First-principles data

According to GGA-PBEsol, Cd4Ga6O12S [I-43m] has a V/N of 16.1 Å3/atom.